Relaxed structures from a DFT study of Rh on In's site in InAlP2 (P-4m2)

They can include metastable forms and reference structures, such as a clean host or a free molecule. Learned potentials proposed many of the starting structures, and made any amorphous part.

A periodic cell (Al12In11P24Rh), relaxed in r2SCAN:
48
Lattice="-4.0164 -8.0328 -5.6938 4.0164 -8.0328 5.6938 -8.0328 4.0164 5.6938" pbc="T T T"
P -4.01 -6.258 -4.157
Al -2.02 -9.997 -2.821
Al -6.02 -6.055 -2.82
Al -2.014 -6.054 -2.811
P -1.989 -12.053 -1.562
P -6.039 -8.028 -1.503
P -2.006 -8.032 -1.482
P -6.08 -4.031 -1.539
P -2.036 -4.011 -1.547
Rh -0.014 -16.041 0.006
In -3.986 -12.06 0.005
In -8.187 -4.022 -0.035
In -4.051 -4.011 0.016
In -0.009 -3.887 0.017
In -4.031 -8.047 0.054
P -8.068 -6.01 1.548
P -8.066 -2.016 1.531
P 0.006 -1.745 1.505
P -4.016 -10.075 1.592
P 0.017 -10.091 1.553
P -4.01 -6.021 1.578
P 0.033 -5.98 1.552
P -4.009 -1.993 1.559
Al -6.078 -10.066 2.827
Al -6.045 -6.028 2.835
Al -1.976 -6.019 2.846
Al -6.049 -2.003 2.822
Al -1.988 -10.061 2.856
Al -1.994 -1.955 2.854
P -6.021 -8.054 4.115
P -1.918 -8.038 4.132
P -6.034 -4.014 4.115
P -1.959 -3.996 4.111
P -6.066 0.016 4.11
P -6.299 -12.07 4.16
P 2.26 -8.047 4.158
In -3.98 -8.062 5.642
In -4.001 -4.008 5.63
In -8.006 -8.157 5.709
In 0.148 -8.033 5.677
In -8.005 -4.018 5.72
In -4.069 0.031 5.677
P -4.019 -6.036 7.158
P -4.019 -2 7.179
P 0.01 -6.028 7.257
Al -5.976 -6.037 8.515
Al -2.058 -6.021 8.493
Al -5.971 -2.013 8.525

A periodic cell (Al12In11P24Rh, atomic moments summing to 1.3 μB), relaxed in r2SCAN:
48
Lattice="-4.0164 -8.0328 -5.6938 4.0164 -8.0328 5.6938 -8.0328 4.0164 5.6938" pbc="T T T"
Al -6.031 -6.066 -2.866
P -2.012 -12.035 -1.579
P -6.024 -4.041 -1.581
P -2.028 -4.029 -1.579
P -6.041 -8.035 -1.531
P -2.008 -8.035 -1.526
In -4.005 -12.05 -0.003
In -4.028 -8.042 0.022
In -8.063 -4.028 -0.033
In -4.027 -4.019 -0.003
P -0.01 -14.279 1.464
P -8.027 -6.017 1.547
P -8.031 -2.022 1.534
P -4.029 -2.004 1.542
P -0.007 -1.78 1.461
P -4.025 -10.06 1.572
P 0.013 -10.069 1.555
P -4.012 -6.023 1.558
P 0.022 -5.99 1.554
Al -2.003 -10.052 2.844
Al -10.04 -5.983 2.822
Al -6.024 -6.031 2.848
Al -1.995 -6.018 2.842
Al -10.042 -2.05 2.822
Al -6.034 -2.009 2.843
Al -2.014 -1.963 2.822
Al -6.045 -10.071 2.872
P -6.015 -8.045 4.138
P -1.988 -8.033 4.126
P -6.019 -4.019 4.134
P -1.98 -3.993 4.107
P -6.03 0.007 4.131
P -6.162 -12.057 4.24
P 2.132 -8.031 4.241
In -8.026 -8.108 5.685
In -4 -8.036 5.69
In 0.031 -8.025 5.687
Rh 4.009 -8.031 5.688
In -8.016 -4.014 5.701
In -3.996 -4.004 5.669
In -4.037 0.002 5.704
In -8.039 0.08 5.678
P -4.013 -6.014 7.226
P -4.011 -2.012 7.241
P -0.019 -6.017 7.252
Al -6 -6.007 8.555
Al -2.034 -6 8.557
Al -5.997 -2.024 8.559

A periodic cell (Al12In11P24Rh, charge +2), relaxed in r2SCAN:
48
Lattice="-4.0164 -8.0328 -5.6938 4.0164 -8.0328 5.6938 -8.0328 4.0164 5.6938" pbc="T T T"
Al -6.072 -6.077 -2.872
P -2.025 -12 -1.568
P -6.024 -8.044 -1.56
P -6.048 -4.054 -1.595
P -2.057 -4.066 -1.583
P -2.026 -8.043 -1.536
In -4.022 -12.025 0.004
In -4.039 -8.049 0.031
In -8.031 -4.038 0.02
In -4.05 -4.044 -0.005
Rh -0.015 -0.001 0.006
P -0.021 -14.213 1.378
P -0.007 -1.846 1.374
P -8.01 -6.042 1.542
P -8.025 -2.015 1.527
P -4.035 -2.027 1.527
P -4.039 -10.063 1.604
P 0.016 -10.038 1.594
P -3.997 -6.03 1.554
P 0.042 -6.021 1.584
Al -10.009 -5.973 2.809
Al -5.997 -6.014 2.842
Al -1.988 -6.007 2.843
Al -10.023 -2.073 2.807
Al -6.027 -2.03 2.841
Al -2.043 -1.969 2.811
Al -6.067 -10.003 2.882
Al -2.012 -10.045 2.861
P -1.955 -8.02 4.127
P -6.016 -4.021 4.138
P -1.973 -3.983 4.1
P -6.02 -0.024 4.133
P -5.988 -8.008 4.151
P -6.233 -12.051 4.301
P 2.183 -8.025 4.293
In -8.014 -7.995 5.643
In -8.045 -0.036 5.63
In -3.97 -8.03 5.692
In -8.015 -4.016 5.684
In -3.992 -3.995 5.661
In -4.017 -0.005 5.685
In -0.004 -8.018 5.753
P -4.016 -6.008 7.229
P -4 -2.005 7.243
P -0.054 -5.986 7.268
Al -5.978 -6.061 8.553
Al -2.077 -6.054 8.571
Al -5.962 -1.962 8.557

A periodic cell (Al12In11P24Rh, charge -2), relaxed in r2SCAN:
48
Lattice="-4.0164 -8.0328 -5.6938 4.0164 -8.0328 5.6938 -8.0328 4.0164 5.6938" pbc="T T T"
P -3.889 -6.3 -4.212
Al -2.084 -9.989 -2.857
Al -5.912 -6.102 -2.894
P -1.976 -12.073 -1.58
P -6.002 -4.067 -1.577
P -6.037 -8.05 -1.506
P -1.981 -8.005 -1.519
P -1.997 -4.004 -1.53
In -8.121 -3.974 -0.083
In -3.959 -12.09 0.005
In -8.062 -7.986 0.024
In -4.001 -8.029 0.008
In 0.015 -8.04 0.039
Rh -12.006 -4.064 0.018
In -4.017 -4.005 0.015
In -0.025 -3.856 0.092
P -3.971 -10.053 1.532
P 0.017 -10.109 1.519
P -8.017 -1.992 1.541
P -8.073 -5.961 1.552
P -4.013 -6.021 1.575
P 0.041 -6.004 1.58
P -4.024 -2.002 1.592
P -0.099 -1.752 1.554
Al -1.969 -10.079 2.838
Al -5.983 -10.047 2.826
Al -6.053 -5.995 2.847
Al -10.027 -1.992 2.847
Al 2 -10.021 2.874
Al -1.981 -6.055 2.862
Al -6.04 -1.952 2.865
Al -2.006 -2.033 2.888
P -1.956 -8.068 4.145
P -6.005 -8.02 4.111
P -6.021 -3.983 4.148
P -6.199 -11.933 4.194
P 2.222 -8.121 4.233
P -1.988 -4.057 4.169
P -6.059 0.07 4.167
In -7.989 -8.202 5.72
In 0.137 -8.06 5.666
In -3.989 -8.014 5.679
In -4.005 -4.011 5.706
P -4.018 -6.016 7.246
P -3.998 -1.99 7.232
P 0.034 -6.048 7.274
Al -2.022 -5.913 8.582
Al -5.967 -2.11 8.603

A periodic cell (Al12In11P24Rh, charge -2, atomic moments summing to 1.3 μB), relaxed in r2SCAN with forces of up to 0.12 eV/Å left:
48
Lattice="-4.0164 -8.0328 -5.6938 4.0164 -8.0328 5.6938 -8.0328 4.0164 5.6938" pbc="T T T"
Al -2.07 -10.034 -2.86
Al -5.965 -6.03 -2.867
Al -2.064 -6.024 -2.862
P -1.983 -12.066 -1.567
P -2.004 -3.999 -1.554
P -6.038 -8.027 -1.533
P -2.007 -8.03 -1.536
P -6.049 -4.018 -1.547
In -8.164 -4.011 -0.071
In -3.98 -12.076 -0.003
In -4.021 -8.04 0.009
In -0.001 -8.032 0.014
Rh -12.021 -4.02 0.004
In -4.022 -3.995 -0.003
In 0.007 -12.167 0.053
In -0.009 -3.894 0.058
P 0.001 -14.256 1.494
P -8.07 -6.003 1.541
P 0.01 -6.005 1.55
P -8.062 -2.018 1.54
P -0.008 -1.805 1.503
P -4.009 -10.058 1.555
P 0.018 -10.059 1.55
P -4.02 -6.019 1.559
P -4.007 -1.99 1.565
Al -1.99 -10.051 2.843
Al -6.055 -6.034 2.832
Al -1.993 -6.036 2.849
Al -6.044 -1.992 2.828
Al -1.956 -1.99 2.833
Al -6.044 -10.101 2.851
Al 2.024 -6.084 2.875
P -6.04 -8.053 4.119
P -1.97 -8.043 4.145
P -6.034 -4.016 4.121
P -1.988 -4.019 4.133
P -6.058 0.021 4.125
P -6.228 -12.058 4.165
P 2.23 -8.033 4.21
In 0.139 -8.033 5.645
In -4.014 -8.046 5.669
In -4.011 -4.015 5.673
In -4.049 0.016 5.684
P -4.018 -6.032 7.21
P -4.024 -2.004 7.217
P 0.024 -6.043 7.251
Al -2.014 -5.977 8.532
Al -6 -5.97 8.57

A periodic cell (Al12In11P24Rh, charge -4), relaxed in r2SCAN with forces of up to 0.11 eV/Å left:
48
Lattice="-4.0164 -8.0328 -5.6938 4.0164 -8.0328 5.6938 -8.0328 4.0164 5.6938" pbc="T T T"
Al -2.105 -10.042 -2.894
Al -5.924 -5.987 -2.909
Al -2.096 -5.98 -2.898
P -1.981 -12.064 -1.574
P -6.023 -8.008 -1.565
P -2.008 -8.01 -1.581
P -6.018 -3.989 -1.553
P -1.976 -3.963 -1.56
In -8.168 -3.998 -0.112
In -3.98 -12.069 -0.012
In -4.008 -8.035 -0.025
In -0.025 -8.012 -0.001
In -3.995 -3.97 -0.02
In -0.016 -12.157 0.089
In -0.008 -3.862 0.094
P 0.008 -14.246 1.462
P -4.023 -10.038 1.541
P 0.01 -10.012 1.55
P -8.072 -5.99 1.529
P -4.035 -6.011 1.54
P -0.016 -6.006 1.547
P -8.064 -2.014 1.535
P -4 -1.962 1.549
P 0.003 -1.764 1.46
Al -2 -10.026 2.835
Al -6.067 -6.034 2.828
Al -2.015 -6.031 2.844
Al -6.038 -1.976 2.817
Al -1.915 -1.984 2.786
Al -6.044 -10.133 2.886
Al 2.006 -9.914 2.919
Al 1.989 -6.115 2.908
P -6.065 -8.049 4.123
P -6.032 -4.007 4.122
P -2.002 -4.01 4.128
P -6.05 0.024 4.133
P -6.244 -12.056 4.207
P -2.021 -8.027 4.15
P 2.265 -8.008 4.257
In 0.148 -8.004 5.592
Rh -7.989 -12.023 5.692
In -4.048 -8.019 5.69
In -4.005 -4.021 5.695
In -4.025 0.013 5.68
P 0.031 -6.036 7.242
P -4.038 -2.004 7.233
P -4.022 -6.017 7.255
Al -1.983 -5.938 8.571

A periodic cell (Al12In11P24Rh, charge -3, atomic moments summing to 0.7 μB), relaxed in r2SCAN with forces of up to 0.14 eV/Å left:
48
Lattice="-4.0164 -8.0328 -5.6938 4.0164 -8.0328 5.6938 -8.0328 4.0164 5.6938" pbc="T T T"
Al -2.073 -10.023 -2.862
Al -5.917 -6.04 -2.886
Al -2.05 -6.002 -2.87
P -1.972 -12.07 -1.565
P -5.989 -4.025 -1.554
P -6.021 -8.03 -1.528
P -1.985 -8.011 -1.539
P -1.978 -3.982 -1.547
In -8.114 -3.992 -0.085
In -3.963 -12.083 0.007
In -8.037 -8.01 0.018
In -3.997 -8.036 0.002
In 0.007 -8.024 0.028
Rh -12.015 -4.035 0.004
In -3.989 -3.989 0.008
In 0.016 -12.193 0.073
In -0.002 -3.855 0.09
P 0.049 -14.298 1.481
P 0.024 -10.061 1.544
P -0.009 -1.76 1.516
P -3.991 -10.05 1.55
P -8.056 -5.983 1.552
P -4.013 -6.019 1.567
P 0.016 -5.996 1.562
P -8.035 -2.008 1.552
P -3.999 -1.983 1.58
Al -1.977 -10.052 2.847
Al -6.048 -6.024 2.848
Al -6.028 -1.969 2.849
Al -1.937 -2.001 2.835
Al -6.007 -10.111 2.875
Al 2.016 -9.956 2.905
Al 2.021 -6.115 2.912
Al -1.989 -6.041 2.862
P -6.031 -8.045 4.129
P -6.014 -4.001 4.143
P -6.185 -12.02 4.22
P -1.992 -8.046 4.156
P -1.983 -4.028 4.151
P -6.035 0.043 4.156
P 2.211 -8.044 4.252
In 0.13 -8.03 5.643
In -4.017 -8.019 5.698
In -3.993 -4.01 5.707
P -4.007 -6.011 7.256
P 0.041 -6.045 7.268
P -4.012 -2 7.251
Al -1.987 -5.929 8.582

A periodic cell (Al12In11P24Rh, charge -1, atomic moments summing to 0.6 μB), relaxed in r2SCAN with forces of up to 0.12 eV/Å left:
48
Lattice="-4.0164 -8.0328 -5.6938 4.0164 -8.0328 5.6938 -8.0328 4.0164 5.6938" pbc="T T T"
P -3.971 -6.29 -4.184
Al -5.982 -6.081 -2.859
Al -2.049 -10.005 -2.841
Al -2.012 -6.045 -2.836
P -1.991 -12.074 -1.581
P -6.038 -4.051 -1.565
P -2.023 -4.011 -1.555
P -6.049 -8.042 -1.507
P -1.998 -8.03 -1.505
In -8.146 -4.01 -0.068
In -4.022 -8.041 0.023
In 0.018 -8.042 0.028
In -4.034 -4.013 0.008
In -0.021 -3.876 0.04
Rh 0.005 -0.019 0.016
P -3.998 -10.068 1.548
P 0.012 -10.108 1.529
P -8.072 -5.994 1.545
P -8.048 -2.016 1.532
P -0.045 -1.757 1.536
P -4.02 -6.025 1.57
P 0.025 -5.991 1.554
P -4.024 -2.001 1.568
Al -6.03 -10.074 2.821
Al -1.986 -10.074 2.839
Al -6.055 -6.022 2.837
Al -1.988 -6.04 2.847
Al -6.051 -1.987 2.838
Al -2.008 -1.991 2.865
P -6.022 -8.05 4.107
P -1.954 -8.057 4.13
P -6.032 -4.008 4.126
P -1.981 -4.028 4.132
P -6.067 0.036 4.128
P -6.227 -12.012 4.173
P 2.208 -8.083 4.195
In -8.01 -8.189 5.705
In -3.996 -8.049 5.657
In 0.121 -8.048 5.662
In -4.009 -4.014 5.665
In 0.037 -4.05 5.691
In -4.068 0.028 5.695
P -4.017 -6.033 7.196
P -4.014 -2.002 7.207
P 0.014 -6.045 7.256
Al -6.006 -6.015 8.532
Al -2.037 -5.967 8.534
Al -5.984 -2.073 8.554

A periodic cell (Al12In11P24Rh, charge -1, atomic moments summing to 2 μB), relaxed in r2SCAN with forces of up to 0.10 eV/Å left:
48
Lattice="-4.0164 -8.0328 -5.6938 4.0164 -8.0328 5.6938 -8.0328 4.0164 5.6938" pbc="T T T"
Rh -4.014 -8.033 -5.692
Al -2.047 -10.031 -2.894
Al -5.993 -6.04 -2.889
Al -2.051 -6.04 -2.892
P -2.002 -12.038 -1.568
P -6.027 -8.038 -1.562
P -2.014 -8.038 -1.56
P -6.032 -4.03 -1.571
P -2.016 -4.028 -1.571
In -4.001 -12.058 -0.001
In 0.006 -12.087 0.019
In -4.022 -8.044 0.002
In -8.085 -4.021 -0.04
In -4.021 -4.012 -0.011
In -0.006 -3.975 0.015
P -0.009 -14.19 1.442
P -0.005 -1.873 1.441
P -8.038 -6.019 1.54
P -4.012 -6.024 1.549
P -8.04 -2.019 1.542
P -4.017 -2.005 1.547
P -4.024 -10.053 1.568
P 0.013 -10.037 1.565
P 0.019 -6.022 1.56
Al -2.001 -10.043 2.848
Al -6.03 -6.031 2.838
Al -1.995 -6.027 2.844
Al -6.031 -2.007 2.837
Al -1.974 -1.994 2.802
Al -6.042 -10.078 2.885
Al 2.025 -10.004 2.889
Al 2.029 -6.056 2.887
P -6.02 -8.034 4.138
P -1.99 -8.031 4.144
P -6.021 -4.02 4.132
P -1.992 -4.006 4.122
P -6.035 -0.002 4.132
P -6.175 -12.051 4.235
P 2.154 -8.027 4.245
In -4.008 -8.033 5.697
In 0.059 -8.024 5.681
In -8.034 -4.016 5.69
In -4.003 -4.01 5.687
In -4.022 0.001 5.685
P -4.018 -6.019 7.244
P -4.013 -2.004 7.244
P -0.012 -6.021 7.261
Al -2.028 -5.991 8.575

A periodic cell (Al12In11P24Rh, charge +1, atomic moments summing to 0.7 μB), relaxed in r2SCAN:
48
Lattice="-4.0164 -8.0328 -5.6938 4.0164 -8.0328 5.6938 -8.0328 4.0164 5.6938" pbc="T T T"
Al -6.046 -6.07 -2.843
P -2.007 -12.033 -1.562
P -6.066 -4.047 -1.562
P -2.047 -4.044 -1.562
P -6.034 -8.041 -1.529
P -2.014 -8.043 -1.506
In -4.002 -12.049 0.007
In -4.035 -8.053 0.043
In -8.115 -4.033 -0.005
In -4.052 -4.032 0.01
Rh -0.007 0 0.004
P -0.008 -14.26 1.465
P -8.041 -6.031 1.544
P -8.047 -2.018 1.53
P -4.022 -2.013 1.547
P -0.003 -1.808 1.455
P -4.023 -10.073 1.597
P 0.018 -10.072 1.572
P -4.004 -6.032 1.568
P 0.037 -6.004 1.569
Al -6.069 -10.039 2.846
Al -10.03 -5.983 2.843
Al -6.023 -6.027 2.838
Al -1.982 -6.018 2.847
Al -10.035 -2.061 2.848
Al -6.041 -2.022 2.833
Al -2.02 -1.97 2.838
Al -1.997 -10.06 2.86
P -6.003 -8.04 4.13
P -1.932 -8.035 4.13
P -6.026 -4.024 4.127
P -1.964 -3.996 4.11
P -6.044 -0.007 4.119
P -6.26 -12.063 4.214
P 2.227 -8.042 4.218
In -3.997 -4.008 5.646
In -8.007 -8.087 5.677
In -3.974 -8.051 5.664
In 0.079 -8.034 5.713
In -8.009 -4.022 5.704
In -8.043 0.043 5.672
In -4.046 0.008 5.681
P -4.019 -6.029 7.191
P -4.011 -2.008 7.209
P -0.018 -6.016 7.261
Al -5.977 -6.058 8.533
Al -2.066 -6.042 8.525
Al -5.967 -1.991 8.54

A periodic cell (Al24In23P48Rh), relaxed in r2SCAN:
96
Lattice="0 8.0328 11.3876 8.0328 -12.0491 0 8.0328 12.0491 0" pbc="T T T"
In 8.034 -8.194 0.031
In 8.032 -4.047 0.005
Rh 0.01 0.017 0.015
In 8.03 8.203 0.018
P 8.03 -6.1 1.527
P 3.986 -1.988 1.541
P 8.028 -2.011 1.538
P 12.072 -1.989 1.543
P 3.988 1.994 1.544
P 8.029 2.034 1.545
P 12.072 1.996 1.542
P 4.018 6.026 1.538
P 12.044 6.027 1.538
P 8.029 6.111 1.524
P 8.023 10.303 1.523
P 8.018 -10.29 1.553
Al 6.02 -6.037 2.829
Al 10.038 -6.038 2.825
Al 6.007 -1.994 2.824
Al 10.048 -1.993 2.822
Al 6.005 2.016 2.832
Al 10.051 2.018 2.83
Al 6.025 6.047 2.834
Al 10.032 6.047 2.833
Al 1.994 1.959 2.866
Al 14.056 1.961 2.874
Al 6.034 10.093 2.862
Al 10.022 10.094 2.857
P 6.014 -4.014 4.109
P 10.052 -4.016 4.104
P 6.014 0.009 4.131
P 10.048 0.012 4.129
P 2.005 4 4.119
P 6.022 4.034 4.132
P 10.042 4.034 4.134
P 14.054 4.002 4.124
P 6.036 8.053 4.128
P 10.021 8.058 4.123
P 2.025 -0.006 4.211
P 14.035 -0.004 4.213
In 8.034 -4.009 5.643
In 4.046 -0.004 5.741
In 8.032 0.031 5.659
In 12.015 0.001 5.737
In 4.01 4.016 5.693
In 8.031 4.026 5.692
In 12.051 4.018 5.698
In 4.017 8.045 5.676
In 8.03 8.034 5.7
In 12.043 8.044 5.673
In 8.029 12.04 5.736
In 8.031 16.042 5.664
P 8.029 -6.032 7.173
P 8.031 -1.992 7.176
P 8.031 2.016 7.241
P 3.999 6.041 7.241
P 12.061 6.046 7.247
P 4.02 2.018 7.267
P 12.039 2.019 7.269
P 8.029 6.031 7.255
P 3.99 10.023 7.271
P 8.029 10.021 7.274
P 12.071 10.012 7.275
P 8.032 14.066 7.255
Al 6.081 -2.026 8.53
Al 9.982 -2.027 8.524
Al 1.957 6.042 8.51
Al 6.008 6.031 8.546
Al 10.046 6.032 8.547
Al 14.102 6.05 8.516
Al 6.033 2.004 8.558
Al 10.025 2.003 8.559
Al 6.007 10.036 8.558
Al 10.049 10.033 8.559
Al 6.025 14.075 8.557
Al 10.034 14.075 8.559
P 6.044 -0.024 9.835
P 10.022 -0.027 9.835
P 6.023 4.019 9.841
P 10.042 4.019 9.842
P 1.994 4.051 9.834
P 14.069 4.054 9.831
P 6.017 12.057 9.839
P 10.047 12.054 9.839
P 1.744 8.026 9.851
P 5.962 8.033 9.854
P 10.096 8.031 9.858
P 14.331 8.033 9.867
In 4.003 4.031 11.385
In 12.06 4.031 11.386
In 3.86 8.036 11.352
In 8.027 8.043 11.377
In 12.198 8.036 11.353
In 4.001 12.041 11.386
In 12.064 12.043 11.384
In 8.031 12.096 11.386

A periodic cell (Al24In23P48Rh, charge +2), relaxed in r2SCAN:
96
Lattice="0 8.0328 11.3876 8.0328 -12.0491 0 8.0328 12.0491 0" pbc="T T T"
In 12.032 -4.026 -0.001
In 3.989 0.002 0.023
In 8.027 0.01 0.004
In 12.063 0.003 0.029
Rh 16.05 -0.002 0.018
In 4.026 4.029 0.004
In 8.03 4.045 -0.001
In 12.04 4.032 0.004
P 8.031 -10.228 1.416
P 8.034 10.222 1.409
P 8.032 -6.063 1.538
P 4.023 -2.013 1.538
P 8.032 -2.019 1.534
P 12.041 -2.014 1.542
P 4.021 2.015 1.546
P 12.041 2.018 1.546
P 8.031 2.034 1.557
P 4.013 6.027 1.555
P 12.045 6.028 1.558
P 8.027 6.076 1.554
Al 6.023 -6.038 2.834
Al 10.035 -6.038 2.836
Al 6.033 -2.005 2.838
Al 10.026 -2.008 2.841
Al 2.033 1.953 2.833
Al 14.029 1.95 2.83
Al 10.039 6.048 2.846
Al 6.015 6.051 2.846
Al 5.998 10.09 2.825
Al 10.067 10.091 2.823
Al 6.024 2.022 2.859
Al 10.034 2.018 2.859
P 6.02 -4.022 4.12
P 10.043 -4.024 4.125
P 6.017 -0.001 4.139
P 10.041 -0.003 4.14
P 1.981 3.987 4.111
P 6.016 4.046 4.148
P 10.044 4.039 4.147
P 14.079 3.985 4.105
P 6.043 8.072 4.121
P 10.016 8.075 4.114
P 2.011 -0.011 4.175
P 14.047 -0.01 4.173
In 8.029 -4.011 5.666
In 4.046 -0.007 5.728
In 8.03 0.019 5.681
In 12.015 -0.003 5.723
In 3.992 4.017 5.689
In 8.031 4.026 5.696
In 12.067 4.011 5.686
In 8.03 8.042 5.697
In 4.012 8.05 5.678
In 12.049 8.051 5.671
In 8.026 12.046 5.719
In 8.027 16.045 5.68
P 8.029 -6.019 7.215
P 8.032 -2.01 7.223
P 8.03 2.01 7.24
P 8.027 6.035 7.246
P 8.031 14.065 7.248
P 4.009 2.017 7.251
P 12.05 2.017 7.253
P 3.971 6.053 7.264
P 12.08 6.053 7.252
P 3.98 10.018 7.286
P 8.029 10.032 7.258
P 12.077 10.007 7.285
Al 6.024 2.021 8.534
Al 10.034 2.022 8.534
Al 6.007 6.028 8.537
Al 10.044 6.028 8.534
Al 14.104 6.007 8.55
Al 10.034 14.048 8.542
Al 6.023 14.052 8.541
Al 6.079 -1.977 8.561
Al 9.983 -1.983 8.563
Al 1.947 6 8.558
Al 6.011 10.047 8.55
Al 10.043 10.044 8.554
P 6.017 0.012 9.843
P 10.051 0.01 9.84
P 2.016 4.01 9.84
P 6.02 4.021 9.826
P 10.042 4.022 9.827
P 14.042 4.018 9.837
P 5.988 8.036 9.834
P 10.071 8.033 9.836
P 6.023 12.054 9.839
P 10.041 12.051 9.842
P 1.786 8.031 9.983
P 14.262 8.04 9.975
In 8.03 16.088 11.347
In 8.037 -0.021 11.354
In 4.028 4.005 11.385
In 8.03 4.001 11.371

A periodic cell (Al24In23P48Rh, charge -2, atomic moments summing to 1.3 μB), relaxed in r2SCAN:
96
Lattice="0 8.0328 11.3876 8.0328 -12.0491 0 8.0328 12.0491 0" pbc="T T T"
In 3.995 -3.996 0.001
In 8.034 -4.033 0.014
In 12.071 -3.997 0.005
Rh 0.072 -0.013 0.012
In 8.034 4.039 0.007
In 12.069 3.999 -0.001
In 8.033 -8.173 0.06
In 8.032 8.176 0.06
P 8.01 -10.246 1.493
P 8.03 -6.058 1.542
P 3.985 -1.987 1.546
P 3.987 1.989 1.545
P 12.07 1.991 1.547
P 4.018 6.022 1.542
P 12.048 6.024 1.541
P 8.032 6.059 1.541
P 8.009 10.235 1.51
P 8.029 -2.004 1.553
P 12.071 -1.989 1.55
P 8.03 2.012 1.55
Al 6.024 -6.024 2.846
Al 10.036 -6.027 2.841
Al 5.997 -1.999 2.83
Al 10.057 -1.999 2.832
Al 1.935 1.984 2.812
Al 6 2.001 2.828
Al 10.057 2.009 2.831
Al 14.109 1.995 2.828
Al 6.028 6.024 2.845
Al 10.035 6.028 2.843
Al 6.074 10.053 2.838
Al 9.969 10.061 2.819
P 6.02 -4.008 4.134
P 10.047 -4.012 4.131
P 6.02 0.003 4.142
P 10.044 0.008 4.14
P 2.003 4.006 4.126
P 6.024 4.007 4.138
P 10.049 4.016 4.144
P 14.057 4.017 4.139
P 6.024 8.025 4.143
P 10.036 8.038 4.133
P 2.01 -0.003 4.157
P 14.057 0.003 4.16
In 8.033 -8.024 5.689
In 8.035 -4.014 5.689
In 4.009 -0.012 5.709
In 8.032 -0.003 5.693
In 12.059 0 5.701
In 4.006 4.018 5.69
In 8.034 4.021 5.695
In 12.061 4.034 5.709
In 4.022 8.032 5.699
In 8.032 8.03 5.691
In 12.04 8.035 5.696
In 8.033 12.046 5.701
P 8.031 -6.023 7.231
P 8.032 -2.007 7.231
P 8.032 2.013 7.249
P 4.014 6.021 7.245
P 4.014 10.042 7.247
P 4.019 2.009 7.253
P 12.044 2.013 7.255
P 8.035 6.026 7.255
P 12.063 6.04 7.267
P 8.035 10.033 7.257
P 12.067 10.029 7.266
P 8.032 14.06 7.251
Al 6.016 6.032 8.547
Al 6.017 10.033 8.547
Al 6.053 -2.08 8.587
Al 10.028 -2.062 8.555
Al 6.025 1.994 8.561
Al 10.036 1.994 8.563
Al 10.049 6.035 8.553
Al 1.993 6.08 8.557
Al 14.085 6.101 8.588
Al 10.049 10.028 8.55
Al 6.025 14.078 8.558
Al 10.037 14.078 8.559
P 6.047 -0.022 9.838
P 10.02 -0.023 9.838
P 1.988 4.042 9.84
P 6.027 4.016 9.844
P 10.044 4.017 9.845
P 14.078 4.042 9.841
P 6.024 12.052 9.839
P 10.043 12.051 9.838
P 1.837 8.037 9.854
P 5.996 8.033 9.851
P 10.073 8.033 9.858
P 14.296 8.037 9.936
In 3.878 8.034 11.328
In 12.194 8.033 11.333
In 8.033 8.036 11.373
In 3.996 12.032 11.386

A periodic cell (Al24In23P48Rh, charge -1, atomic moments summing to 0.7 μB), relaxed in r2SCAN:
96
Lattice="0 8.0328 11.3876 8.0328 -12.0491 0 8.0328 12.0491 0" pbc="T T T"
In 8.049 -8.205 0.037
In 8.031 -4.051 0.013
In 3.999 -3.995 0.005
In 12.055 -4.004 0.006
Rh 0.089 -0.051 0.029
In 4.013 4.007 0
In 12.069 4.002 0.001
In 8.036 4.062 0.004
In 8.013 8.211 0.04
P 8.05 -10.327 1.502
P 8.035 -6.1 1.531
P 3.98 -1.976 1.543
P 8.02 -2.014 1.545
P 4.008 1.994 1.546
P 8.034 2.026 1.542
P 12.069 1.987 1.543
P 4.018 6.022 1.544
P 12.047 6.026 1.54
P 8.026 6.102 1.53
P 12.048 -1.993 1.551
P 7.964 10.289 1.563
Al 6.025 -6.042 2.834
Al 10.038 -6.041 2.838
Al 5.996 -1.999 2.829
Al 10.037 -2.002 2.835
Al 1.989 1.964 2.839
Al 6.015 2.007 2.837
Al 10.053 2.01 2.83
Al 14.094 1.951 2.83
Al 6.025 6.034 2.843
Al 10.032 6.044 2.834
Al 9.989 10.096 2.84
Al 6.007 10.063 2.879
P 6.012 -4.019 4.116
P 10.044 -4.021 4.121
P 6.015 0.003 4.143
P 10.044 0.007 4.139
P 2.007 3.996 4.129
P 6.028 4.02 4.136
P 10.044 4.027 4.129
P 14.067 3.991 4.119
P 6.021 8.028 4.147
P 10.023 8.056 4.12
P 2.029 0.001 4.196
P 14.048 0 4.193
In 8.033 -8.029 5.685
In 8.028 -4.01 5.667
In 4.037 -0.008 5.746
In 8.031 0.005 5.686
In 12.037 0.016 5.721
In 4.016 4.018 5.698
In 8.037 4.019 5.692
In 12.058 4.026 5.687
In 4.011 8.03 5.694
In 8.031 8.031 5.695
In 12.036 8.041 5.677
In 8.036 12.051 5.722
P 8.024 -6.014 7.217
P 8.039 -2.009 7.219
P 8.032 2.01 7.248
P 8.031 6.024 7.249
P 12.056 6.04 7.245
P 4.026 10.041 7.239
P 4.021 2.019 7.274
P 12.042 2.03 7.263
P 4.003 6.03 7.252
P 8.042 10.032 7.26
P 12.079 10.012 7.278
P 8.035 14.072 7.258
Al 10.042 -2.029 8.522
Al 6.015 6.031 8.546
Al 10.042 6.035 8.544
Al 1.973 6.091 8.55
Al 6.026 10.037 8.547
Al 6.073 -2.085 8.581
Al 6.034 1.993 8.568
Al 10.031 2.005 8.563
Al 14.074 6.084 8.557
Al 10.053 10.032 8.556
Al 6.026 14.081 8.559
Al 10.033 14.088 8.571
P 6.051 -0.038 9.843
P 10.038 -0.02 9.836
P 6.022 4.015 9.847
P 10.037 4.022 9.844
P 1.983 4.068 9.849
P 14.06 4.052 9.838
P 6.003 8.035 9.844
P 1.856 8.083 9.848
P 6.029 12.058 9.837
P 10.048 12.057 9.841
P 10.072 8.031 9.853
P 14.285 8.008 9.942
In 3.91 8.047 11.332
In 12.166 8.024 11.341
In 8.034 8.037 11.379
